(010)-oriented Ag2GeS2Te surface (space group Imm2, no. 44), 11.9 Å thick film / PBEsol / IP: 4.89 eV